Calculated properties

phonons alone in PBEsol, at 300 K predicts that B2 YRh has a 300 K mean free path of conduction electrons of 23.5 nm.
HSE06, intrinsic part, bands filled at 300 K predicts that Li2Pd2H [P4/mmm] has an intrinsic spin Hall conductivity calculated with HSE06 of 69 ħ/e S/cm and a collinear spin Hall conductivity from HSE06 with spins parallel to the spin current of 39 ħ/e S/cm.
DFT (r2SCAN) predicts that ScTi2B6 [P6/mmm] has a net magnetic moment μ of 0.0 μB/atom.
PBEsol, quasi-harmonic to first order gives tetragonal NaTmPb<sub>2</sub> [P4/mmm, No. 123] an average linear thermal expansion coefficient at room temperature (PBEsol) of 24.5 ppm/K and a Grüneisen γ (PBEsol, 300 K) of 1.70.
r²SCAN+rVV10, averaged at 300 K gives Hg2CdSe2I2 [P-4m2] an avg. m<sub>h</sub>* of 0.83 m_0.
r²SCAN+rVV10 gives tetragonal AcSbTe<sub>3</sub>Se [P4/nmm, No. 129] a minimum anti-site pair energy of -0.15 eV.
r²SCAN+rVV10 gives orthorhombic NaTlO [Pnma, No. 62] an elastic shear modulus of 10.5 GPa and a Young's modulus of 28.7 GPa.
DFT (r2SCAN) gives cubic SrSnS<sub>2</sub> [Fd-3m, No. 227] a net magnetic moment μ of 0.0 μB/atom.
DFT (r2SCAN) gives tetragonal ZnBe<sub>3</sub>Te<sub>4</sub> [P-4m2, No. 115] a volume of 24 Å³ per atom.
r²SCAN+rVV10, from the Fermi surface predicts that Hf3Ni2Ge3 [Cmcm] has an average Drude plasma frequency of 3.20 eV.
DFT (PBEsol) predicts that tetragonal PdAg<sub>2</sub>Cd [I4/mmm, No. 139] has an electrical resistivity at 300 K of 3 μΩ·cm.
DFT (r2SCAN) gives rhombohedral PbTiF<sub>6</sub> [R-3m, No. 166] a volume of 13 Å³ per atom.
DFT (r2SCAN) gives orthorhombic potassium stannate (K<sub>2</sub>SnO<sub>3</sub>) [Cmc2<sub>1</sub>, No. 36] a D<sub>calc</sub> of 3.87 g/cm^3, a signed distance to the hull of all other phases (positive above) of -20 meV per atom and a crystal binding energy relative to isolated atoms of 4.03 eV per atom. When K2SnO3 (Pnma) is measured, the density is 3.83 g/cm³ (X-ray density, X-ray diffraction).
DFT (r2SCAN) predicts that rhombohedral lanthanum yttrium sulfide (LaYS<sub>3</sub>) [R3c, No. 161] has a volume of 27 Å³ per atom.
hybrid DFT (HSE06) predicts that orthorhombic tantala (Ta<sub>2</sub>O<sub>5</sub>) [Cmmm, No. 65] has a computed energy gap of 3.7 eV. Experiment gives Ta2O5 (phase not stated) a band gap of 3.9 eV.
r²SCAN+rVV10 gives KAgTe [P4/nmm] a computed energy gap of 1.3 eV.
DFT (r2SCAN) predicts that tetragonal CaYRu<sub>4</sub>Si<sub>4</sub> [P4/mmm, No. 123] has a r2SCAN logarithmically averaged phonon energy ħω_log of 21.8 meV and a r2SCAN-calculated λ × mean-squared phonon energy of 255 meV².
r²SCAN+rVV10 gives BaBi4Te4 [P-3m1] a net magnetic moment μ of 0.0 μB/atom.
PBEsol, Reuss's bound at 300 K gives trigonal MgV<sub>2</sub>CN<sub>2</sub> [P-3m1, No. 164] a Reuss lower bound on the bulk modulus at room temperature from GGA-PBEsol of 247.9 GPa.
DFT (r2SCAN) gives rhombohedral Ti<sub>6</sub>Re [R-3, No. 148] a volume of 17 Å³ per atom.
BEEF-vdW gives rhombohedral lithium hexafluoroaluminate (Li<sub>3</sub>AlF<sub>6</sub>) [R3, No. 146] a net magnetic moment μ of 0.0 μB/atom.
DFT (r2SCAN) gives hexagonal MgIrB [P6<sub>2</sub>22, No. 180] a total solar absorptance of a smooth, flat surface of 54 %, a −ε′/ε″ (633 nm) of 0.00, a R at 633 nm of 45 %, a daylight transmittance at a film thickness of 10 nm of 23 %, a reflectance difference between polarizations at 633 nm of 13 points and a principal plasma energy ratio ħω_p,mid/ħω_p,max of 1.
r²SCAN, of the electrons alone, at long wavelengths gives triclinic VTcO<sub>6</sub> [P1, No. 1] a refractive index (RI) of 2.686 and a birefringence of 1.124.
r²SCAN, at 300 K with vibrations predicts that orthorhombic lead bismuth oxyiodide (PbBiO<sub>2</sub>I) [Cmcm, No. 63] has a vibrationally corrected r²SCAN volume at room temperature of 23.31 Å³ per atom.
DFT (r2SCAN) predicts that trigonal Li<sub>2</sub>CuN [P-3m1, No. 164] has a net magnetic moment μ of 0.0 μB/atom.
r²SCAN+rVV10 predicts that Be2AlAsSe2 [Imm2] has a volume of 19 Å³ per atom.
DFT (r2SCAN) predicts that monoclinic RbSb<sub>2</sub>F<sub>7</sub> [P2<sub>1</sub>/m, No. 11] (remark: without LO-TO splitting) has a highest-frequency Γ mode without LO–TO splitting of 548 cm-1.
DFT (LDA) gives hexagonal NbSeS [P6<sub>3</sub>mc, No. 186] a D<sub>calc</sub> of 5.96 g/cm^3 and a Fermi-level density of states of 0.90 per eV per atom.
DFT (r2SCAN) predicts that orthorhombic PbCa2N [Cmcm] has a D<sub>calc</sub> of 5.59 g/cm^3, a signed distance to the hull of all other phases (positive above) of -48 meV per atom, a crystal binding energy relative to isolated atoms of 3.81 eV per atom and a Fermi-level density of states of 0.17 per eV per atom.
DFT (PBE) predicts that trigonal Sc<sub>4</sub>SnN<sub>3</sub> [P3m1, No. 156] has a ΔE<sub>f</sub> of -1.6 eV per atom.
DFT (r2SCAN) gives orthorhombic Li<sub>3</sub>Au<sub>3</sub>GeSb<sub>2</sub> [Imm2, No. 44] a D<sub>calc</sub> of 8.54 g/cm^3, a signed distance to the hull of all other phases (positive above) of 39 meV per atom, a crystal binding energy relative to isolated atoms of 3.09 eV per atom and a Fermi-level density of states of 0.37 per eV per atom.
vdW-DF3-opt2 gives Hg2HPO4 [C2] a D<sub>calc</sub> of 6.68 g/cm^3. In experiments on Hg2HPO4 (C2/c), the density is 7.296 g/cm³ (X-ray density).